DFT results

Fr2KIBr2 (C2/m) by HSEsol (remark: doubtful: it includes the strain energy of another functional's geometry) -> energy of mixing from Fr2KI3 and Fr2KBr3 in the P-3m1 structure 6.017 meV/atom